First-principles data

| Crystal | Space group | Case | Method | Remark | Result |
|---|---|---|---|---|---|
| VSi2 | P6222 | free-standing 0.61 nm diameter [0001] nanowire, 15 atoms per repeat, as V5Si10 | r2SCAN meta-GGA | not checked against measurements; partly reconstructed from the ideal cut; magnetic here, unlike the bulk, perhaps spuriously | energy per atom relative to the bulk crystal at 0 K 0.981 eV per atom; energy relative to bulk, normalised to the nominal surface area (T = 0 K) 1.93 J/m² |
| Σ3 (112)[1-10] symmetric tilt grain-boundary diffusion of interstitial H in CsCl-type RuAl | - | - | RPBE | not checked against measurements | migration energy barrier in the [1-10] direction 0.48 eV; migration energy barrier in the [11-1] direction 0.52 eV; lowest activation energy for migration along the boundary minus that in the bulk 0.29 eV; migration barrier in the easiest direction minus the bulk's, plus the segregation energy -0.01 eV |
| clean MgO(100) slab | - | surface Mg atom (bonded to 5 O; 2.2 Å below the adsorbate-free surface's top heavy atom) beside intact adsorbed TaCl5, coverage 0.71 per nm² | PBEsol ΔSCF on r2SCAN+rVV10 geometries | its lab check passed, but had no case like this; its calibration, in a metal, may not carry over; a bond of the surface opens | binding energy E<sub>b</sub> of the magnesium 2p3/2 level with respect to the vacuum level of the surface without adsorbates (calibrated to one measured line) 53.40 eV |
| rhombohedral lanthanum aluminate | - | Co interstitial, in the growth that favours it most, with chemical potentials relative to the elements of 0 eV for Co | r2SCAN with HSE06 band edges | a lower state may be missing; an unsure finite-size correction; not checked against measurements | formation energy at the VBM for charge state +5 -1.47 eV |
| 4H-silicon carbide | P6<sub>3</sub>mc, hexagonal | defect pair of C-site F and antisite C on the Si sublattice, 4H polytype, charge 0, spin 1/2, on the hexagonal site of Si and the quasi-cubic site of C, about Cs symmetry, nucleus: C with 3 C at 1.57 Å, part of the defect and with the most spin | DD-PBE0 on HSE06 geometries | - | isotropic HFCC for ¹³C 94.1 MHz; dipolar ¹³C hyperfine coupling constant T (A∥ = a<sub>iso</sub> + 2T) 61.3 MHz; spin density integrated over the atom's Voronoi cell 0.568 electrons |
| hydroxylated monoclinic ZrO<sub>2</sub>(-111), with 4.5 bridging OH per nm² | - | reaction O-H* + Zr(NEt2)4 → O-Zr(NEt2)3* + HNEt2 (first ligand exchange), 1.33 nm² cell | rev-vdW-DF2//r2SCAN+rVV10 | not checked against measurements | ΔE<sub>rxn</sub> (separated reactants → separated products) -2.40 eV; energy of reaction ΔE<sub>r</sub> at the most favourable site studied (reactants and products both separated) -2.48 eV; E(adsorbed products before desorption) − E(separated reactants) -2.33 eV |
| N<sub>2</sub>H<sub>4</sub>* dissociation into NH<sub>2</sub>NH* + H* on the Rh(211) surface at an acac coverage of 1.7 nm⁻² | - | 1.78 nm² cell, acac: acetylacetonate | harmonic transition-state theory on r2SCAN+rVV10//rev-vdW-DF2 | the same calculation in rev-vdW-DF2 missed its lab check on clean surfaces' barriers; any barrier to entering the layer is left out; the slab's lower magnetic state isn't used | log10 of the reactive uptake coefficient at 300 °C, excluding site blocking by the layer 0.0 |
| splitting of the Si–O linkage of Si(NH<sub>2</sub>)<sub>3</sub>-OSiH<sub>3</sub> (a molecular model of silicon oxynitride) by H<sub>3</sub>PO<sub>4</sub> acting with the H<sub>3</sub>O⁺ cation in aqueous media | - | 3 further explicit waters, etchant at 1 mol/L, its parts already together, associative path | ωB97M-V/C-PCM//B3LYP-D4 | this method missed its lab check; probably overstates the barrier, as another protonated group would leave first | largest free energy barrier at 25 °C measured from the reactants or any preceding minimum 84.6 kJ/mol; log10(k<sub>Eyring</sub>/s⁻¹) per bond at 25 °C with 1 mol/L pre-associated etchant -2.0 |
| In-Ga-Zn oxide (amorphous, 3:1:1 metal atomic ratio) | - | Zn atom (bonded to 5 O; 2.41 Å from the defect) at interstitial H (charge +1; as a hydroxyl; nearest metals Ga at 2.4 Å, Zn at 2.4 Å, Zn at 2.7 Å, In at 3.0 Å and In at 3.2 Å) | HSE06 on r2SCAN geometries | such values missed their lab check; a learned potential made the glass | C_Q (e²qQ/h) of ⁶⁷Zn 10.4 MHz |
| indium arsenide | F-43m, cubic | in hydrostatic tension | RPBE | - | hydrostatic tensile stress at a mean linear strain of 0.8% 0.97 GPa; hydrostatic tensile stress at a mean linear strain of 2% 2.23 GPa; hydrostatic tensile stress at a mean linear strain of 4% 3.83 GPa; hydrostatic tensile stress at a mean linear strain of 6% 4.95 GPa; hydrostatic tensile stress at a mean linear strain of 8% 5.67 GPa; hydrostatic tensile stress at a mean linear strain of 10% 6.11 GPa |
| (01-12) face of α-AlF<sub>3</sub> after addition of one AlF<sub>3</sub> formula unit | - | reaction Al(tfac)3* → Al(tfac)3(g) (tfac = trifluoroacetylacetonate) at the added Al atom (originally bonded to 5 F), 1.92 nm² cell | HSE06-D3(BJ)//r2SCAN+rVV10 | not checked against measurements; a state may be metastable | desorption energy (E<sub>des</sub>) of the etch product 3.24 eV |
| SnF<sub>4</sub> (001) | - | reaction Sn(NMe2)2* + F* + HNMe2(g) → Sn(NMe2)3* + HF(g) at a top Sn atom (originally bonded to 6 F), 1.65 nm² cell | rev-vdW-DF2//r2SCAN+rVV10 | not checked against measurements; a state may be metastable | reaction energy of the ligand's uptake 0.43 eV |
| gallium zinc oxide (amorphous, 1 Ga per 2 Zn) | - | Zn atom (neighbours O at 1.93, 2.00 and 2.01 Å; H at 1.82 Å; nearest metal Ga at 2.92 Å; 1.56 Å from the defect) at an O vacancy holding one H (charge 0; as H on metal; the missing O was bonded to 2 Ga and 1 Zn; nearest metals Zn at 1.6 Å, Ga at 2.0 Å, Ga at 2.6 Å, Ga at 3.2 Å and Zn at 3.2 Å) | LAK on r2SCAN geometries | not checked against measurements; a learned potential made the glass; it may ionize in a larger cell; the isotropic part lacks core polarization; this form is never the stable one in HSE06 | isotropic HFCC of ⁶⁷Zn 20.3 MHz; smallest-magnitude principal component of the zinc-67 hyperfine interaction 19.4 MHz; intermediate-magnitude principal value of the ⁶⁷Zn hyperfine tensor 19.7 MHz; ⁶⁷Zn hyperfine coupling A<sub>zz</sub> (largest-magnitude principal value) 21.6 MHz |
| indium gallium oxide (amorphous, 1 In per 1 Ga) | - | O atom (neighbours Ga at 2.01 Å (which has 4 O), In at 2.17 Å (5 O), In at 2.19 Å (6 O), In at 2.22 Å (5 O); 1.63 Å from the defect) at an O vacancy (charge +2; the missing O was bonded to 4 In; nearest metals In at 2.1 Å, In at 2.2 Å, In at 2.2 Å, In at 2.2 Å and Ga at 3.4 Å) | r2SCAN ΔSCF | not checked against measurements; a learned potential made the glass; without the cell's charged background, about 0.2 eV higher per unit of positive charge | XPS chemical shift ΔE<sub>b</sub> of the O 1s level relative to its mean in the defect-free film 0.60 eV |
| aqueous Si(OH)F<sub>2</sub>-OSiH<sub>3</sub> + OH⁻ reaction (Si–O cleavage, SiO<sub>2</sub> cluster model) | - | no further explicit waters, etchant at 1 mol/L, associative path | LC-ωPBE-D3(BJ)/SMD//B3LYP-D4 | this method missed its lab check; with so few waters the separated reactants lie too high, so the etchant seems too reactive | ΔG of the reactant complex vs. separated reactants (25 °C) -83.0 kJ/mol; Gibbs free energy of the first transition state (Si-O bond formation and H transfer) relative to the separated reactants at 25 °C -8.4 kJ/mol; Gibbs free energy of the intermediate (adduct) relative to the separated reactants at 25 °C -111.0 kJ/mol; Gibbs free energy of TS2 (Si–O bond cleavage) relative to the separated reactants at 25 °C -37.5 kJ/mol; free energy of the product complex with respect to the isolated reactants at 25 °C -73.1 kJ/mol |
| amorphous In-Ga-Zn oxide (In:Ga:Zn = 2:1:3) | - | Zn atom (bonded to 4 O at 1.90 to 2.00 Å), defect-free, quenched sample 6 | r2SCAN with semicore states | such values missed their lab check; a learned potential made the glass | C_Q (e²qQ/h) of ⁶⁷Zn -20.5 MHz |